We ran PBEsol on Mg2Sn2As3 (space group R3m) (-3% biaxial strain in the (10-10) plane, other dimensions held) and found that its electronic DOS in a window of about ±0.2 eV centered on the Fermi energy is 0.306 states/eV per atom.